{"compound": "gaseous ClF5", "system": "name: chlorine pentafluoride", "method": "ωB97M-V without VV10//ωB97X-D3(BJ)", "remark": "not checked against measurements", "mean static electronic polarizability [Å³]": 5.30}
{"compound": "gaseous Si(SiH3)2", "system": "name: bis(silyl)silicon", "method": "ωB97M-V without VV10//ωB97X-D3(BJ)", "remark": "not checked against measurements", "mean static electronic polarizability [Å³]": 14.6}